NaCuTe (space group No. 129) by r2SCAN meta-GGA (remark: without LO-TO splitting) => highest phonon wavenumber at q = 0 (without LO–TO splitting) 166 cm^-1
In₆AlP₃Sb₄ (space group No. 160), P = 1 GPa by PET-OMat-S (machine-learned potential) (remark: without LO-TO splitting) => highest phonon wavenumber at q = 0 (without LO–TO splitting) 314 cm^-1
Te2MoSe9 (space group Cmmm) by PET-MAD-S 1.6 (machine-learned potential) (remark: without LO-TO splitting) => highest phonon wavenumber at q = 0 (without LO–TO splitting) 297 cm^-1
Ni₃Sn₂Bi₂ (space group No. 8) by PET-OMat-S (machine-learned potential) (remark: without LO-TO splitting) => highest phonon wavenumber at q = 0 (without LO–TO splitting) 206 cm^-1